1. TaFeAs (P-62m, #189): WC magnetization M 0.16 μ_B/atom
2. Mg2V2O7 (P-1, #2), +1% uniaxial strain along [010]: r²SCAN (remark: doubtful) directionally averaged hole effective mass (harmonic mean) 2.600 mₑ